{"compound": "SiO2 on the polar faces of GaN", "system": "O atom (bonded to 2 Si at 1.60 to 1.64 Å with an angle of 156°; 2.4 Å from the defect's centre; 1.5 Å into the amorphous SiO2 from the interface at the N face (000-1) of GaN) at interstitial H (charge +1; 0.1 Å into the amorphous SiO2 from the interface at the N face (000-1) of GaN) in a stack", "method": "r²SCAN ΔSCF on HSE06 geometries", "remark": "atoms' shifts narrowly missed their lab check; one small model of the interface", "O 1s BE shift vs. the same atom without the defect [eV]": 1.31}
{"compound": "hydroxylated MgO(111) surface (13.1 bridging OH/nm²)", "system": "band of the O-H stretch of OH bonded to three Mg (9 modes per cell) at the reacting site before the step O-H* + Hf(NMe2)4 → O-Hf(NMe2)3* + HNMe2, computational cell 0.9 nm² in area", "method": "r²SCAN+rVV10", "remark": "such values missed their lab check in r2SCAN+rVV10", "position of the band's lowest-lying mode in the harmonic approximation [1/cm]": 3899, "highest harmonic frequency in the band [1/cm]": 3904}
{"compound": "sinoite (Si2N2O)", "system": "Ge atom occupying a Si lattice site, total magnetization (μB): 0 for q = 0, 1 for q = -1", "method": "DFT (r2SCAN)", "remark": "one charge is never the lowest (negative U); such values missed their lab check", "energy released on relaxing charge state 0 from the equilibrium geometry of charge state -1 to its own [eV]": 2.21, "S_HR in charge state 0, from the geometry of charge state -1": 59, "effective mode energy in charge state 0, one-dimensional 0/-1 configuration coordinate [meV]": 34, "effective mode energy in charge state -1, one-dimensional 0/-1 configuration coordinate [meV]": 37, "emission FWHM at 0 K for hole capture in charge state -1 [eV]": 0.70}
{"compound": "rock salt ZnO with S on 2.08% of the anion sites", "system": "Zn48O47S supercell, zero stress", "method": "HSE06 on r²SCAN+rVV10 geometries", "remark": "this method missed its lab check", "theoretical band-gap energy (counting any defect levels) [eV]": 2.6}
{"compound": "amorphous oxide with a metal composition of In:Ga:Zn = 5:1:6", "system": "O atom (bonded to 1 In, 1 Ga and 2 Zn; 3.01 Å from the defect) at an O vacancy holding one H (charge -1; as H on metal; the missing O was bonded to 4 Zn; nearest metals Zn at 1.8 Å, Zn at 1.9 Å, Zn at 2.1 Å, Zn at 2.1 Å and Ga at 3.5 Å)", "method": "DFT (r2SCAN)", "remark": "not checked against measurements; a learned potential made the glass; it may ionize in a larger cell; metals trap two of the electrons, and in HSE06 such forms are almost never as stable as charge +1; without the cell's charged background, about 0.2 eV higher per unit of positive charge; with the core hole its sign may differ", "initial-state O 1s core-level binding energy shift relative to the O average in the defect-free film [eV]": 0.35, "ΔE_B(O 1s, initial state) with respect to the same site in the defect-free cell [eV]": -0.10}
{"compound": "Ge3N4", "space_group": "P63/m", "system": "β-Si3N4-type structure, in tension along [10-10], other stresses relaxed", "method": "RPBE", "true stress at 15% elongation [GPa]": 29.1, "true stress at 17.5% elongation [GPa]": 31.9, "true stress at 20% elongation [GPa]": 34.0, "true stress at 21.2% elongation [GPa]": 34.1, "true stress at 21.9% elongation [GPa]": 34.0, "true stress at 22.5% elongation [GPa]": 32.0}
{"compound": "the gas-phase dissociative electron attachment e⁻ + MgCp(NEt2) → Mg(NEt2) + Cp⁻", "method": "r²SCAN-D4//ωB97X-D3(BJ)", "remark": "not checked against measurements", "thermochemical threshold at 0 K [eV]": 1.77}
{"compound": "SnS2/Al2Se3 heterobilayer with polar α-In2Se3-type Al2Se3", "system": "commensurate 1×1 on 1×1 cell with the polar layer strained, its dipole moment away from SnS2, contact on its octahedrally coordinated side", "method": "r²SCAN+rVV10", "remark": "not checked against measurements", "VBO (SnS2 − polar layer) [eV]": -0.454, "energy of the highest SnS2 valence state with respect to the vacuum underneath the polar layer [eV]": -5.059, "CBM of SnS2 relative to the CBM of the polar layer [eV]": -0.348, "E_CBM(SnS2) − E_vac(below the polar layer) [eV]": -3.104}
{"compound": "4H-SiC", "space_group": "P6_3mc", "system": "pair made of a Ga atom occupying a Si lattice site and a F atom occupying a C lattice site, 4H polytype, charge +1, spin 1/2, on the hexagonal site of Si and the quasi-cubic site of C, about C1 symmetry, nucleus: Si with 4 C at 1.87 to 1.90 Å, 2.92 Å from the atom with the most spin", "method": "PBEsol on HSE06 geometries", "remark": "this charge is never the stable one", "net spin within the atom's Voronoi cell [electrons]": 0.023}
{"compound": "individual Bi atom on the (110) surface of W", "method": "transition-state theory on RPBE with r²SCAN+rVV10's prefactor", "remark": "the same calculation in r2SCAN+rVV10 missed its lab check on barriers", "k_hop per path along the easiest direction (T = 25 °C) [s⁻¹]": 5000, "k_hop per path along the easiest direction (T = 100 °C) [s⁻¹]": 250000, "k_hop per path along the easiest direction (T = 250 °C) [s⁻¹]": 2.2e+07, "k_hop per path along the easiest direction (T = 400 °C) [s⁻¹]": 2.6e+08}
{"compound": "anatase TiO2(101) without adsorbates", "system": "reaction ZrCl4 → ZrCl3* + Cl* (dissociative adsorption), simulation box cross-sectional area: 1.16 nm2", "method": "HSE06-D3(BJ)//r²SCAN+rVV10", "remark": "r2SCAN+rVV10 missed its lab check on barriers; a higher saddle may lie on the way", "transition-state energy above the adsorbed reactants [eV]": 1.01, "TS energy relative to isolated reactants [eV]": -1.91, "reverse activation energy [eV]": 0.21}
{"compound": "Si-Si bond cleavage in Si(OH)3-SiH(SiH3)2 (a cluster model of silicon) by HF2⁻ in aqueous solution", "system": "explicit solvation by 3 further H2O, 1 mol dm⁻³ etchant, by an associative mechanism", "method": "PBE0-D3(BJ)/SMD//B3LYP-D4", "remark": "this method missed its lab check", "G(reactant complex) − G(separated reactants) at 25 °C [kJ/mol]": 5.6, "Gibbs free energy change at 25 °C from the separated reactants to transition state 1 (Si-F bond-forming step) [kJ/mol]": 50.5, "ΔG of the first intermediate (adduct) vs. separated reactants at 25 °C [kJ/mol]": 28.2, "free energy of the Si–Si cleavage transition state TS2 at 25 °C relative to the reactants at infinite separation [kJ/mol]": 48.6, "G(INT2) − G(separated reactants) at 25 °C (bond broken, new group on the center) [kJ/mol]": 6.9, "ΔG(separated reactants → H-transfer TS3) at 25 °C [kJ/mol]": 19.3}
{"compound": "the reaction Nb(CH3)3Cl2* → Nb(CH2)(CH3)2Cl2* + H* on Si-terminated NbSi2(10-12) precovered with 9.8 H per nm²", "system": "1.53 nm² cell", "method": "harmonic transition-state theory on optB88-vdW//rev-vdW-DF2", "remark": "the same calculation in rev-vdW-DF2 missed its lab check on clean surfaces' barriers; the layer rearranges into a higher form than its reference, and a lower one may exist; the surface itself rearranges; may be too fast, as any rise to the separated fragments isn't counted", "lg(k_fwd/s⁻¹) at 200 °C": 8.1, "lg(k_fwd/s⁻¹) at 300 °C": 8.9, "lg(k_fwd/s⁻¹) at 400 °C": 9.6}
{"compound": "Bi_i in amorphous La2O3", "system": "charge q = +1, average of all cells", "method": "r²SCAN+rVV10 on r²SCAN geometries", "remark": "not checked against measurements; a learned potential made the glass; a lower path may be missing; a saddle is unconfirmed; the glass settles at the lowest site, which raises the barrier", "migration barrier over 10 Å from the lowest-energy site [eV]": 6.70}
{"compound": "α-cristobalite SiO2(101) slab bearing 4.9 single silanols (≡Si-OH) per square nanometer of surface", "system": "band of the bend of OH bonded to Zr (mixed with the motion of the slab's own bonds; torsion of OH bonded to Si; one mode per cell) at the reacting site before the step Zr-O-H* + HfCl4 → Zr-O-HfCl3* + HCl (earlier: ZrCl4 binds at O-H and loses Cl as HCl, then H2O replaces the grafted group's Cl with OH, releasing HCl (three times)), computational cell 1.6 nm² in area", "method": "DFT (PBEsol)", "remark": "such values missed their lab check in r2SCAN+rVV10; less sure, as it couples to atoms that were held", "ω_harm [1/cm]": 635}
{"compound": "ZnO", "system": "Mo atom occupying a Zn lattice site, charge +2, spin 1, about C3v symmetry, nucleus: O with 1 Mo at 1.91 Å and 3 Zn at 2.05 to 2.13 Å, 1.91 Å from the atom with the most spin, mean of 3 alike", "method": "DD-PBE0 on HSE06 geometries", "¹⁷O A_iso [MHz]": 0.32, "¹⁷O dipolar hyperfine coupling T (A∥ = a_iso + 2T) [MHz]": -5.43, "¹⁷O quadrupole coupling constant [MHz]": 2.62, "net spin within the atom's Voronoi cell [electrons]": 0.063}
{"compound": "Au", "space_group": "Fm-3m", "system": "Ar solute substituting for Au at the 60° dislocation with Burgers vector 1/2⟨110⟩, slip vector 1/2⟨110⟩ on (111), line sense along ⟨110⟩, one defect per 8.7 Å of dislocation length", "method": "DFT (PBEsol)", "nearest-neighbor distance of Ar in the bulk [angstrom]": 2.91, "net charge on the argon atom from Löwdin population analysis, in the bulk [e]": 0.12}
{"compound": "Si-Si bond cleavage in SiH2(SiH3)-SiH3 (a cluster model of silicon) by HF2⁻ in aqueous solution", "system": "explicit solvation by 4 further H2O, 1 mol dm⁻³ etchant, by an associative mechanism", "method": "LC-ωPBE-D3(BJ)/SMD//B3LYP-D4", "remark": "this method missed its lab check", "G(reactant complex) − G(separated reactants) at 25 °C [kJ/mol]": 30.5, "Gibbs activation energy ΔG‡ of TS1 measured from the separate reactants (2 H transfers with formation of the Si-F bond, 25 °C) [kJ/mol]": 66.4, "free energy of the adduct intermediate relative to the isolated reactants at 25 °C [kJ/mol]": 65.2, "Gibbs energy at 25 °C of the second activated complex (Si–Si bond scission and 2 hydrogen transfers) taking the separated reactants as zero [kJ/mol]": 116.8, "relative Gibbs energy of the post-reaction complex (25 °C, separated reactants as zero) [kJ/mol]": -46.7}
{"compound": "melt-quenched amorphous InGaZnO4 (quench rate 270 K/ps)", "system": "O atom (neighbours Ga at 1.82 Å (which has 4 O), In at 2.12 Å (4 O), In at 2.18 Å (6 O), In at 2.47 Å (5 O); 3.09 Å from the defect) at an O vacancy holding one H (charge 0; as H on metal; the missing O was bonded to 2 In, 1 Ga and 1 Zn; nearest metals In at 2.1 Å, Zn at 2.2 Å, In at 2.3 Å, Ga at 3.2 Å and Ga at 3.4 Å)", "method": "HSE06 on r²SCAN geometries", "remark": "a learned potential made the glass; it may ionize in a larger cell; this form is never the stable one in HSE06", "local s spin magnetization inside the PAW sphere [electrons]": 0.010, "p-orbital spin population in the atom's PAW sphere [electrons]": 0.044}
{"compound": "AlN", "system": "pair made of a S atom occupying a N lattice site and a Ca atom occupying an Al lattice site, charge +1, spin 1/2, about Cs symmetry, nucleus: N with 3 Al at 1.83 to 1.85 Å and 1 Ca at 2.16 Å, 3.78 Å from the atom with the most spin, mean of 2 alike", "method": "hybrid DFT (HSE06)", "smallest-magnitude principal value of the ¹⁴N hyperfine tensor [MHz]": -0.37, "¹⁴N A-tensor eigenvalue of intermediate magnitude [MHz]": -0.54, "A(¹⁴N) principal value (largest in magnitude) [MHz]": 3.01, "core-polarization contribution to the ¹⁴N isotropic hyperfine coupling constant [MHz]": -1.15}
{"compound": "MoH2Cp2 adsorbed on Si-terminated tetragonal MoSi2(112) precovered with 6.1 Cl per nm²", "system": "slab area 1.65 × 10⁻¹⁴ cm² per cell", "method": "optB88-vdW//rev-vdW-DF2", "remark": "the same calculation in rev-vdW-DF2 missed its lab check on clean surfaces; the surface itself rearranges; includes a transfer of charge that depends on the cell, and is probably overstated; the search may have missed a lower arrangement of the layer; may include a further rebuilding of the surface", "adsorption energy (negative values indicate binding) [eV]": -1.10}
{"compound": "Si(111) with an overlayer of Si3N4", "system": "Si atom (bonded to 4 N at 1.71 to 1.76 Å; 3.2 Å from the defect's centre; 4.7 Å into the amorphous Si3N4 from the interface) at an N vacancy (charge +1; 3.6 Å into the amorphous Si3N4 from the interface) in a stack", "method": "r²SCAN ΔSCF on HSE06 geometries", "remark": "atoms' shifts narrowly missed their lab check; one small model of the interface; atoms move off their sites; the frozen core made Si's shifts 12% too large in test molecules", "Si 2p BE shift vs. the same atom without the defect [eV]": 0.55}
{"compound": "bare Ge(100), with buckled dimers (p(2×2))", "system": "N atom (bonded to N and C, and to Ge of the surface) of intact adsorbed benzotriazole, coverage 0.78 per nm²", "method": "HSE06 ΔSCF on r²SCAN+rVV10 geometries", "remark": "not checked against measurements; less sure, as electrons probably drifted into a level that the hole pulls down", "core-level N 1s binding-energy shift (relative to N bonded to N and C in gaseous benzotriazole) [eV]": 0.47}
{"compound": "reaction Ir(cyclo[CCH2CH2CHCHCH2CH2CH])(MeCp)* → Ir(MeCp)* + cyclo[CCH2CH2CHCHCH2CH2CH]* on Ir(111) precovered with 3.7 N per nm²", "system": "slab area 1.61 × 10⁻¹⁴ cm² per cell", "method": "optB88-vdW//rev-vdW-DF2", "remark": "the same calculation in rev-vdW-DF2 missed its lab check on clean surfaces' barriers; DFT didn't follow the whole path; the clean surface's cell may differ in width; the clean surface's value is doubtful", "transition-state energy relative to that on the clean surface, both referenced to the gas phase [eV]": 0.78}
{"compound": "borosilicate glass with an atomic ratio B:Si = 4:15 (modeled as Si30B8O72)", "system": "one HF molecule, at one cell's bottleneck, in a ring of 6 Si, 1 B and 7 O atoms, centred 2.13 Å from the nearest atom of the undisturbed glass, closest contact H to O 1.59 Å", "method": "r²SCAN+rVV10", "remark": "not checked against measurements; the glass is a bond-switching model; one of the path's saddles is unconfirmed, so the barrier may be too low", "energy barrier for permeation from the gas phase to the highest saddle point on the most favourable path through the glass [eV]": -0.03, "E_a for diffusion (highest transition state on the easiest route through the glass vs. the most stable site) [eV]": 0.56, "ΔZPE (permeation barrier) [eV]": 0.08}
{"compound": "Co_5 supported on non-terminated Si(100) with a p(2×2) buckled-dimer structure", "system": "lowest-energy isomer identified, without surface reaction", "method": "r²SCAN+rVV10", "remark": "this method missed its lab check; an atom lies within the surface; rests on an intact structure that is metastable against reacting with the surface", "binding energy relative to separate adsorbed clusters of 3 and 2 atoms (positive if bound) [eV]": 1.90}
{"compound": "Sb in place of one N atom 0.8 Å below the N-terminated ε-TaN(10-11) surface", "system": "Sb relaxes off the site", "method": "rev-vdW-DF2", "height of the antimony atom over the uppermost atoms of the pristine surface [angstrom]": 1.16, "distance of Sb from the ideal lattice position [angstrom]": 2.02, "closest antimony–nitrogen contact distance [angstrom]": 2.63, "closest antimony–tantalum contact distance [angstrom]": 2.81, "AIM atomic charge q_Sb [e]": -0.37, "maximum host-atom displacement Δr_max [angstrom]": 0.18}
{"compound": "the aqueous oxidation of the Si-Ge bond of SiH(GeH3)(OH)-GeH3 (a cluster model of SiGe) by H2O2 with F⁻", "system": "3 further explicit waters, etchant at 1 mol/L, its parts already together, multistep oxidation", "method": "ωB97M-V/SMD//B3LYP-D4", "remark": "this method missed its lab check; ωB97M-V's barriers for Ge and SiGe are far above those from measured etch rates", "electronic part (gas phase) of the Gibbs activation barrier at 25 °C [kJ/mol]": -51.8, "solvation contribution to the Gibbs free energy of activation (implicit solvent, 25 °C) [kJ/mol]": 69.3, "contribution of the zero-point energy change to the free energy of activation at 25 °C [kJ/mol]": -3.8, "thermal contribution to the activation enthalpy (excluding zero-point energy) at 25 °C [kJ/mol]": 0.1, "activation entropy term −TΔS‡ at 25 °C [kJ/mol]": 53.8}
{"compound": "Mo", "space_group": "Im-3m", "system": "ordered alloy with Pb substituting for 1 of 16 Mo atoms, neutral Mo15Pb supercell, space group Pm-3m, uniaxial tension along [100], transverse stresses relaxed", "method": "DFT (r2SCAN)", "true stress at 1% elongation [GPa]": 3.04, "true stress at 2.5% elongation [GPa]": 7.26, "true stress at 5% elongation [GPa]": 13.4, "true stress at 7.5% elongation [GPa]": 18.1, "true stress at 10% elongation [GPa]": 21.1, "true stress at 12.5% elongation [GPa]": 22.1}
{"compound": "individual Ir atom on the (111) surface of Pt", "method": "transition-state theory on RPBE with r²SCAN+rVV10's prefactor", "remark": "the same calculation in r2SCAN+rVV10 missed its lab check on barriers; the prefactor is assumed, and may be tenfold off", "per-path rate constant for adatom exchange with a surface atom at 25 °C [s⁻¹]": 0.00050, "per-path rate constant for adatom exchange with a surface atom at 100 °C [s⁻¹]": 0.75, "per-path rate constant for adatom exchange with a surface atom at 250 °C [s⁻¹]": 3100, "per-path rate constant for adatom exchange with a surface atom at 400 °C [s⁻¹]": 310000}
{"compound": "undercoordinated Si site (one dangling bond, three bonds to Si) occupied by P instead of Si near the interface between a film of HfSiO4 and its Si(001) substrate", "system": "distance from interface 2 0.6 Å, within Si, underside (001) face adjoining HfSiO4", "method": "HISS", "remark": "one site in one model; not checked against measurements", "passivation reaction energy (negative if exothermic) exchanging atoms with black P and Si (Fermi level at mid-gap of Si) [eV]": -1.45}
{"compound": "ZrO2, tetragonal, S.G. P42/nmc, cation sites 3.12% Ge and 3.12% Ce", "system": "unstressed, disorder represented by a single Zr30GeCeO64 quasirandom cell", "method": "DFT (LDA)", "remark": "the same calculation in r2SCAN+rVV10 missed its lab check", "one third of the trace of the static dielectric tensor at fixed strain": 33.1, "minimum principal static dielectric constant (clamped, constant strain)": 25.4, "intermediate principal static dielectric constant at constant strain": 36.9, "largest eigenvalue of the static dielectric tensor at fixed strain": 37.1}